DFT results

| Formula | Symmetry | Case | Functional | Result |
|---|---|---|---|---|
| ZrTiI4 | - | neutral Zr-site vacancy (V_{Zr}) in a sheet, 36-atom supercell, referenced to the pure elements | r²SCAN | ΔE_f 0.30 eV |
| cubic Cs2AgGaCl6 | Fm-3m, No. 225 | - | HSE | theoretical band gap 2.53 eV |
| trigonal CsK2Br3 | P-3m1, No. 164 | Se atom occupying a Br lattice site (Se_{Br}) (next to 6 K), 1 out of 12 | r²SCAN | net spin magnetization integrated over the cell 1 μB; maximum site-projected spin moment 0.823 μB |
| hexagonal TiPo | P6_3/mmc, No. 194 | (10-10)-oriented surface, slab thickness = 12.9 Å | MS1 | work function Φ 3.86 eV |
| Ni3Ti-type ZrPt3 | - | (0001)-oriented surface, slab thickness = 16.2 Å | EAM (force field) | surface formation energy 1.77 J/m² |
| Ca4La | R-3m | (11-20) surface, 5.7 Å film | HSE | work function Φ 2.83 eV |
| BaHfP2O8 | C2/m | - | GGA-PBEsol | ΔE_f -2.99 eV atom⁻¹ |
| orthorhombic Li4CaSc3 | Cmmm, No. 65 | - | PET-OMAD-S (machine-learned potential) | elastic-constant Debye temperature T_D 321.6 K |
| rhombohedral YSiO | R-3m, No. 166 | neutral O-site vacancy (V_{O}), 24-atom supercell, referenced to the pure elements | r²SCAN | ΔE_f 6.49 eV |
| tetragonal Sr2Ti2O5 | P4/mmm, No. 123 | neutral O-site vacancy (V_{O}) (site 1 of 2), periodic cell with 36 atoms | HSE | density of states N(E) averaged over approximately E_F ± 0.4 eV 0.210 states/eV per atom |
| CaAl2Si2-type BaMg2As2 | P-3m1 | (11-20) surface, 6.7 Å film | r²SCAN | surface formation energy 0.78 J/m² |
| tetragonal LaPdGe2Si | I4mm, No. 107 | (100)-oriented surface, slab thickness = 4.4 Å | r2SCAN+D3(BJ)-ATM | work function Φ 4.23 eV |